Calculated properties

Pd2Pt3 (space group I4/mmm); DFT (PBE); electronic DOS in a window of about ±0.2 eV centered on the Fermi energy: 1.984 states/eV per atom
IrTe2 (space group P-3m1); r²SCAN+rVV10; electronic DOS in a window of about ±0.2 eV centered on the Fermi energy: 0.534 states/eV per atom; average electron speed at the Fermi level: 6.384 10⁵ m/s
α-ZrSi (space group Pnma), -1.5% biaxial strain in the (010) plane; DFT (PBE); electronic DOS in a window of about ±0.2 eV centered on the Fermi energy: 0.254 states/eV per atom; energy relative to the unstrained structure: 6.982 meV/atom; mean in-plane stress σ$_{∥}$ (positive = tensile): -4.345 GPa
HfTa$_{3}$NbC$_{5}$ (space group I4mm), -0.75% biaxial strain in the (100) plane; DFT (PBEsol); electronic DOS in a window of about ±0.2 eV centered on the Fermi energy: 0.305 states/eV per atom; energy relative to the unstrained structure: 2.724 meV/atom; mean in-plane stress σ$_{∥}$ (positive = tensile): -5.187 GPa
C54 TiSi$_{2}$, +1.5% biaxial strain in the (001) plane; DFT (PBE); electronic DOS in a window of about ±0.2 eV centered on the Fermi energy: 0.372 states/eV per atom; energy relative to the unstrained structure: 5.508 meV/atom; mean in-plane stress σ$_{∥}$ (positive = tensile): 4.550 GPa
HfTiSiGe (space group Pmm2); SCAN; electronic DOS in a window of about ±0.2 eV centered on the Fermi energy: 0.460 states/eV per atom
FeNi$_{2}$O$_{3}$ (space group P$\bar{3}$m1); DFT (PBEsol); electronic DOS in a window of about ±0.2 eV centered on the Fermi energy: 0.886 states/eV per atom; spin polarization near E$_{F}$: -63.59 %; largest atomic spin magnetic moment: 3.693 μB
ReSSe (space group P6$_{3}$mc); optB88-vdW; electronic DOS in a window of about ±0.2 eV centered on the Fermi energy: 0.934 states/eV per atom
Hf$_{2}$Au$_{3}$Ga$_{3}$ (space group Amm2); DFT (PBEsol); electronic DOS in a window of about ±0.2 eV centered on the Fermi energy: 0.507 states/eV per atom
YNi4Al (space group P-6m2), +2% biaxial strain in the (10-10) plane; DFT (PBE); electronic DOS in a window of about ±0.2 eV centered on the Fermi energy: 0.731 states/eV per atom; energy relative to the unstrained structure: 8.157 meV/atom; mean in-plane stress σ$_{∥}$ (positive = tensile): 4.479 GPa
PbSnCdS$_{3}$ (space group I4mm); DFT (PBEsol); electronic DOS in a window of about ±0.2 eV centered on the Fermi energy: 0.047 states/eV per atom
Pb4C3Ge (space group Amm2), +1% uniaxial strain along [001]; DFT (PBEsol); electronic DOS in a window of about ±0.2 eV centered on the Fermi energy: 0.194 states/eV per atom; energy relative to the unstrained structure: 0.454 meV/atom; uniaxial normal stress (compression negative): 0.701 GPa
PtPdNi2Si4 (space group Pm); RPBE; electronic DOS in a window of about ±0.2 eV centered on the Fermi energy: 0.288 states/eV per atom
LaNi2As2 (space group I4/mmm); DFT (PBEsol); electronic DOS in a window of about ±0.2 eV centered on the Fermi energy: 0.430 states/eV per atom
Ce2SbO2 (space group I4/mmm); revPBE; electronic DOS in a window of about ±0.2 eV centered on the Fermi energy: 1.739 states/eV per atom; spin polarization near E$_{F}$: 95.18 %; largest atomic spin magnetic moment: 0.519 μB
Nb; DFT (PBE); electronic DOS in a window of about ±0.2 eV centered on the Fermi energy: 1.550 states/eV per atom; average electron speed at the Fermi level: 5.550 10⁵ m/s
antiperovskite Sc$_{3}$BPb; DFT (PBEsol); electronic DOS in a window of about ±0.2 eV centered on the Fermi energy: 0.278 states/eV per atom
InAuO (space group Cmme), -2% biaxial strain in the (100) plane; DFT (PBEsol); electronic DOS in a window of about ±0.2 eV centered on the Fermi energy: 0.088 states/eV per atom; energy relative to the unstrained structure: 3.937 meV/atom; mean in-plane stress σ$_{∥}$ (positive = tensile): -1.431 GPa
Ge$_{2}$SSe$_{3}$ (space group P3m1); optB88-vdW; electronic DOS in a window of about ±0.2 eV centered on the Fermi energy: 0.246 states/eV per atom
CoCu (space group P$\bar{6}$m2); SCAN; electronic DOS in a window of about ±0.2 eV centered on the Fermi energy: 0.478 states/eV per atom; average electron speed at the Fermi level: 5.673 10⁵ m/s; spin polarization near E$_{F}$: -39.40 %; largest atomic spin magnetic moment: 1.911 μB
PbCdSSe (space group Pmm2), on the lattice of PbZnSSe; DFT (PBE) (remark: doubtful); electronic DOS in a window of about ±0.2 eV centered on the Fermi energy: 0.078 states/eV per atom
Pt2STe, sheet, +0.5% uniaxial strain along a shortest lattice vector; DFT (PBEsol); electronic DOS in a window of about ±0.2 eV centered on the Fermi energy: 0.556 states/eV per atom; energy relative to the unstrained structure: 0.042 meV/atom; in-plane uniaxial stress (+ tensile, − compressive): 0.204 N/m
Ga$_{2}$NP (space group P3m1); vdW-DF; electronic DOS in a window of about ±0.2 eV centered on the Fermi energy: 0.085 states/eV per atom
VCo$_{3}$N (space group Pm$\bar{3}$m), +1.5% biaxial strain in the (001) plane; DFT (PBE); electronic DOS in a window of about ±0.2 eV centered on the Fermi energy: 1.089 states/eV per atom; spin polarization near E$_{F}$: 37.38 %; largest atomic spin magnetic moment: 1.223 μB; energy relative to the unstrained structure: 6.148 meV/atom; mean in-plane stress σ$_{∥}$ (positive = tensile): 6.212 GPa
MgNiH2 (space group P4/mmm); DFT (PBE); electronic DOS in a window of about ±0.2 eV centered on the Fermi energy: 0.173 states/eV per atom; average electron speed at the Fermi level: 7.839 10⁵ m/s
Fe$_{2}$Pt$_{3}$Ni$_{3}$ (space group P4mm); DFT (r2SCAN); electronic DOS in a window of about ±0.2 eV centered on the Fermi energy: 0.646 states/eV per atom; spin polarization near E$_{F}$: -48.17 %; largest atomic spin magnetic moment: 3.340 μB
BaAlSn (space group P$\bar{6}$m2); rSCAN; electronic DOS in a window of about ±0.2 eV centered on the Fermi energy: 0.454 states/eV per atom; average electron speed at the Fermi level: 5.364 10⁵ m/s
MoSi2-type Au2Al (space group I4/mmm); WC; electronic DOS in a window of about ±0.2 eV centered on the Fermi energy: 0.235 states/eV per atom; average electron speed at the Fermi level: 11.69 10⁵ m/s
Ge2Ga2Te5 (space group Cm); DFT (PBEsol); electronic DOS in a window of about ±0.2 eV centered on the Fermi energy: 0.307 states/eV per atom
WSb (space group P$\bar{6}$m2), at 10 GPa; DFT-LDA; electronic DOS in a window of about ±0.2 eV centered on the Fermi energy: 0.868 states/eV per atom; average electron speed at the Fermi level: 5.292 10⁵ m/s
Mo2N (space group R-3m), -2.25% biaxial strain in the (0001) plane; DFT (PBE); electronic DOS in a window of about ±0.2 eV centered on the Fermi energy: 0.564 states/eV per atom; average electron speed at the Fermi level: 4.070 10⁵ m/s; mean in-plane stress σ$_{∥}$ (positive = tensile): -12.65 GPa
Ge2SbGaTe5 (space group P3m1), -1.5% biaxial strain in the (0001) plane, other dimensions held; vdW-DF-cx; electronic DOS in a window of about ±0.2 eV centered on the Fermi energy: 0.302 states/eV per atom